Simulation summary

rev-vdW-DF2 run on α-cristobalite SiO2(101) with a single-silanol density of 4.9 nm⁻², band of the O-H stretch of weakly hydrogen-bonded OH bonded to Si (the higher in wavenumber of 2 such; 2 modes per cell) at the reacting site before the step O-SiMe3* + AlMe3 → O-AlMe2* + SiMe4 (earlier: SiMe3(NMe2) binds at O-H and loses NMe2 as HNMe2), 1.6 nm² supercell (remark: not checked against measurements) finished: infrared intensity (per cell, field normal to the surface) = 1.4 km/mol